We ran a mean-field microkinetic model on r²SCAN+rVV10//rev-vdW-DF2 (worse than guessing on published processes) on thermal ALD of RhAl on Al/Rh-terminated RhAl(110) from Rh(CH2CHCH2)(CO)2, then Al(CH3)2Cl, then H2 (doses: 10 Pa for 2 s then 100 Pa for 10 s then 100 Pa for 10 s, with 5 s purges) (remark: this model missed its lab check; the model has no sink for the precursor's carbon, so any that stays limits growth; no sign that the precursor is stable) and found that its highest temperature of the ALD window (scanned from 50 to 400 °C) is 400 °C. When an O atom (bonded to 1 In, 1 Ga and 2 Zn; 2.95 Å from the defect) at an O vacancy holding one H (charge -1; as H on metal; the missing O was bonded to 1 Ga and 2 Zn; nearest metals Zn at 1.6 Å, Ga at 1.6 Å, Zn at 2.2 Å, Zn at 2.6 Å and In at 3.3 Å) in a-In–Ga–Zn–O with cation ratio In:Ga:Zn = 2:1:1 is calculated with LAK on r²SCAN geometries (remark: such values missed their lab check; a learned potential made the glass; the structure isn't a minimum in HSE06; it may ionize in a larger cell; metals trap two of the electrons, and in HSE06 such forms are almost never as stable as charge +1), the quadrupole coupling C_Q of ¹⁷O is 2.44 MHz. We ran ωB97M(2)//PBE0-D3(BJ) on gaseous [V(SMe)4]2 (remark: a ground state's spin is unsure) and found that its energy of the broken-symmetry singlet relative to the triplet is 0.8 kJ/mol. When Ca-doped antipolar orthorhombic Pbca ZrO₂ with 3.12% Ca on the cation sites and 1.56% charge-compensating O vacancies on the O sites (epitaxially strained to the (001) plane of the polar phase at -3% biaxial strain, in its own lowest-energy orientation, single Zr₃₁CaO₆₃ SQS) is calculated with r²SCAN+rVV10, the volume per cation site is 33.39 Å³ and the mean in-plane stress (positive if tensile) is -3.8 GPa.